DFT results

Formula	System	Theory	Remark	Isotropic ¹¹⁹Sn hyperfine coupling constant A_iso [MHz]	Anisotropic ¹¹⁹Sn hyperfine coupling constant b (A∥ = a + 2b) [MHz]
cassiterite (stannic oxide)	N_O–N_O center, charge -1, spin 1/2, about Cs symmetry, nucleus: Sn with 1 N at 2.01 Å and 5 O at 2.09 to 2.10 Å, 3.57 Å from the atom with the most spin	PBEsol on HSE06 geometries	the isotropic part lacks core polarization	89.8	1.69